the reaction Ni(iPr-dad)* → Ni* + iPr-dad* on Ni(111) (iPr-dad: 1,4-diisopropyl-1,4-diazabutadiene) was studied in rev-vdW-DF2, where its Ni-N distance in the transition state (breaking bond) equals 2.70 Å, its magnitude of the transition state's imaginary frequency (rigid slab) equals 75 cm-1, its net Bader charge on the adsorbate in the transition state equals -0.44 e and its zero-point correction to the forward barrier equals -0.03 eV.
Within rev-vdW-DF2, the reaction Ni(CH3N(CH2)CH2CH2N(CH3)CH3)* → Ni* + CH3N(CH2)CH2CH2N(CH3)CH3* on Ni/Si-terminated NiSi(111) (remark: the surface itself rearranges) is found to have a Ni-N distance in the transition state (breaking bond) of 2.61 Å, a magnitude of the transition state's imaginary frequency (rigid slab) of 74 cm-1, a net Bader charge on the adsorbate in the transition state of -0.97 e and a zero-point correction to the forward barrier of 0.00 eV.
Within rev-vdW-DF2, the reaction Ni(Me-amd)2* → Ni(Me-amd)* + Me-amd* on Al/Ni-terminated NiAl(110) (Me-amd: N,N'-dimethylacetamidinate) (remark: the saddle has no imaginary mode on a rigid slab) is found to have a Ni-N distance in the transition state (breaking bond) of 3.11 Å, a net Bader charge on the adsorbate in the transition state of -2.17 e and a zero-point correction to the forward barrier of -0.01 eV.
Within rev-vdW-DF2, the reaction Ni(iPr-amd)* + H* → Ni* + HiPr-amd* on Si-terminated NiSi2(111) (HiPr-amd: N,N'-diisopropylacetamidine, iPr-amd: N,N'-diisopropylacetamidinate) (remark: a much lower path may exist) is found to have a Ni-N distance in the transition state (breaking bond) of 2.13 Å, a N-H distance in the transition state (forming bond) of 1.45 Å, a magnitude of the transition state's imaginary frequency (rigid slab) of 969 cm-1, a net Bader charge on the adsorbate in the transition state of -0.82 e and a zero-point correction to the forward barrier of -0.11 eV.